tetragonal SrLaRu2Pb2 (space group P4mm, no. 99), in the SrLaRu2Ge2 lattice | AM05+SOC | density of states within about 0.2 eV of the Fermi level: 0.941 states/eV per atom
orthorhombic Ta2Mn3Al (space group Cmmm, no. 65), +2.4% (001) biaxial strain | SCAN+rVV10 | density of states within about 0.2 eV of the Fermi level: 0.476 states/eV per atom | spin polarisation near the Fermi level: -80.55 % | largest spin moment on one atom: 1.121 μB
WCo4Al5 (space group P4/mmm) | r²SCAN (remark: doubtful: the cells may be in different spin or electronic states, so their differences needn't come from the stated change) | density of states within about 0.2 eV of the Fermi level: 0.333 states/eV per atom
tetragonal Rh3Ru5 (space group I-4m2, no. 119) | PBEsol | density of states within about 0.2 eV of the Fermi level: 1.012 states/eV per atom